Within r²SCAN + Kubo-Greenwood on PBEsol geometries, random substitution of ruthenium by iodine in Ru (elemental ruthenium) in P63/mmc (6.2 per 100 lattice sites, atoms at rest, averaged over directions) is found to have a residual resistivity of 57.5 μΩ cm and a residual resistivity per defect concentration of 9.2 μΩ cm per % of sites.
a-Ta72Si18C10 (melt-quenched, atoms at rest) was studied in PBEsol + Kubo-Greenwood (remark: the same calculation in r2SCAN missed its lab check on glasses; a learned potential made the glass), where its residual resistivity equals 171 μΩ cm.
Within LDA + Kubo-Greenwood on PBEsol geometries, random substitution of copper by iridium in Cu (copper) in Fm-3m (12.0 per 100 lattice sites, atoms at rest, averaged over directions) is found to have a residual resistivity of 69.0 μΩ cm and a residual resistivity per defect concentration of 5.7 μΩ cm per % of sites.
Within PBEsol + Kubo-Greenwood, randomly placed Si vacancies in ScSi in Cmcm (6.2 per 100 lattice sites, or 12% of the Si sites, begun with parallel moments, atoms at rest, averaged over directions, two spin channels in parallel) (remark: spin mixing could raise it; from only two cells; relaxed without spin) is found to have a residual resistivity of 119 μΩ cm and a residual resistivity per defect concentration of 19 μΩ cm per % of sites.
a-Ti45Si30C25 (melt-quenched, atoms at rest) was studied in PBEsol + Kubo-Greenwood (remark: the same calculation in r2SCAN missed its lab check on glasses; some light atoms bonded to each other; a learned potential made the glass), where its residual resistivity equals 200 μΩ cm.
A random distribution of interstitial oxygen in Ni3Al (trinickel aluminide) in Pm-3m (5.8 per 100 lattice sites, begun with parallel moments, atoms at rest, averaged over directions, two spin channels in parallel) was studied in r²SCAN + Kubo-Greenwood on PBEsol geometries (remark: not checked against measurements; spin mixing could raise it; any ferromagnetism of this host is weak, and may not be real; this functional tends to overestimate metals' moments), where its residual resistivity equals 122 μΩ cm and its residual resistivity per defect concentration equals 21 μΩ cm per % of sites.
Within LDA + Kubo-Greenwood on PBEsol geometries, randomly placed S atoms on W sites in W in Im-3m (3.0 per 100 lattice sites, atoms at rest, averaged over directions) (remark: spin-orbit coupling, which is left out, would probably raise it) is found to have a residual resistivity of 33.6 μΩ cm and a residual resistivity per defect concentration of 11 μΩ cm per % of sites.
Within PBEsol + Kubo-Greenwood, amorphous Ti48Si12N40 (melt-quenched, atoms at rest) (remark: the same calculation in r2SCAN missed its lab check on glasses; quenched so fast that a real film may be bonded otherwise; a learned potential made the glass) is found to have a residual resistivity of 244 μΩ cm.
a-Ti30Si45O25 (melt-quenched, atoms at rest) was studied in PBEsol + Kubo-Greenwood (remark: the same calculation in r2SCAN missed its lab check on glasses; glasses richer in Si come out far too low; its elements have begun to separate, so it may depend on the cell's size; a learned potential made the glass), where its residual resistivity equals 248 μΩ cm.
Within r²SCAN + Kubo-Greenwood on PBEsol geometries, random substitution of tungsten by molybdenum in WC (tungsten monocarbide) in P-6m2 (11.8 per 100 lattice sites, or 24% of the W sites, atoms at rest, averaged over directions) (remark: the extrapolation to zero broadening is over 20% unsure; unreliable and perhaps mostly an artifact, as the method gives even the perfect crystal a sizable resistivity; spin-orbit coupling, which is left out, could raise it; functionals differ widely on it) is found to have a residual resistivity of 4.1 μΩ cm and a residual resistivity per defect concentration of 0.35 μΩ cm per % of sites.
Within r²SCAN + Kubo-Greenwood on PBEsol geometries, random substitution of silicon by sulfur in TiSi2 (titanium disilicide) in Fddd (6.2 per 100 lattice sites, or 9% of the Si sites, atoms at rest, averaged over directions) (remark: over 15% unsure, as the sampled cells differ; the extrapolation to zero broadening is over 20% unsure) is found to have a residual resistivity of 40.8 μΩ cm and a residual resistivity per defect concentration of 6.6 μΩ cm per % of sites.